K5AuBi2 [R-3m] was studied in DFT (PBEsol) (remark: without LO-TO splitting), where its ω_max(Γ) equals 146 1/cm.
YScPdCu [Amm2] was studied in DFT (PBEsol) (remark: without LO-TO splitting), where its ω_max(Γ) equals 195 1/cm.